{"formula": "monoclinic VMo₃SSe₇", "sg": "No. 6", "xc": "optB88-vdW", "density of states within about 0.4 eV of the Fermi energy [states/eV per atom]": 0.321}
{"formula": "Ir12Co2Ni", "sg": "I4/m", "case": "-0.8% biaxial strain in the (001) plane", "xc": "PBEsol+SOC", "density of states within about 0.4 eV of the Fermi energy [states/eV per atom]": 1.117, "largest on-site spin moment [μB]": 1.077, "magnitude of the largest atomic orbital magnetic moment [μB]": 0.042}
{"formula": "orthorhombic Ba₄ZnAg₂Al", "sg": "No. 25", "case": "Pmm2 ordering, 50% unlike pairs", "xc": "PBEsol", "density of states within about 0.4 eV of the Fermi energy [states/eV per atom]": 0.922}
{"formula": "orthorhombic RuPd₃Ir₂Si₃", "sg": "No. 44", "xc": "r2SCAN", "density of states within about 0.4 eV of the Fermi energy [states/eV per atom]": 0.618, "relative energy E_rel (reference: Amm2 ordering) [meV per atom]": 1.237}
{"formula": "tetragonal ordered Mo₀.₅W₀.₅Si₂", "sg": "No. 129", "case": "-1% equibiaxial strain in (001)", "xc": "TM", "density of states within about 0.4 eV of the Fermi energy [states/eV per atom]": 0.111, "E(ε) − E(0) [meV per atom]": 4.700, "mean biaxial stress (tension positive) [GPa]": -5.536}
{"formula": "monoclinic Pt₅NiSi₆", "sg": "No. 12", "case": "in the Co₅NiSi₆ lattice", "xc": "PBEsol", "density of states within about 0.4 eV of the Fermi energy [states/eV per atom]": 0.237}
{"formula": "triclinic Sr₃LaTa₂Fe₂O₁₂", "sg": "No. 1", "case": "nonmagnetic calculation", "xc": "PBEsol", "density of states within about 0.4 eV of the Fermi energy [states/eV per atom]": 0.482, "energy relative to the ferromagnetically initialized state [meV per Fe atom]": 247.5}
{"formula": "monoclinic V₃W₆Mo₂", "sg": "No. 12", "xc": "PBEsol", "density of states within about 0.4 eV of the Fermi energy [states/eV per atom]": 0.507, "shear modulus (VRH average) [GPa]": 126.5, "Young's modulus E in the Hill approximation [GPa]": 330.5, "Poisson's ratio (Voigt–Reuss–Hill average)": 0.306, "polycrystalline longitudinal elastic wave velocity v_l [km/s]": 5.553, "S-wave velocity of the polycrystalline material [km/s]": 2.935}